| Formula | Space group | System | Theory | Remark | Calculated band gap [eV] |
|---|---|---|---|---|---|
| TiSnGe2O8 | Immm | - | DFT-r2SCAN | - | 2.28 |
| Y$_{4}$ScCu$_{5}$ | P4/mmm | (110)-oriented surface, 9.6 Å thick film | DFT-PBEsol | - | 0.00 |
| Pd$_{2}$Ag$_{2}$Al | I4/mmm | (110)-oriented surface, 4.1 Å thick film | HSEsol | - | 0.00 |
| InAl$_{2}$Sb$_{3}$ | Cc | - | DFT-HSE06 | - | 1.58 |
| TlMnSbI6 | P312 | (11-20) surface, 15.0 Å film | DFT-HSE06 | - | 3.02 |
| L12 TiIr$_{3}$ | Pm$\bar{3}$m | - | WC | - | 0.00 |
| CoNi | Pnma | (100) surface, 8.5 Å film | AM05 | - | 0.00 |
| Sr$_{2}$Pb | Pnma | - | HISS+SOC | - | 0.23 |
| LaNiO$_{6}$I | P312 | (11$\bar{2}$0)-oriented surface, 10.4 Å thick film | DFT-r2SCAN | - | 0.55 |
| FeRh$_{2}$Al$_{8}$ | Immm | (001)-oriented surface, 5.3 Å thick film | PBEsol+DMFT | not the ground state | 0.00 |
| Sc3AuAl2 | - | (110) film, about 10 Å thick, with In for the outermost Al | DFT-HSE06 | - | 0.00 |
| Hf$_{3}$ZrS$_{2}$Se$_{6}$ | Pm | - | rVV10 | - | 0.43 |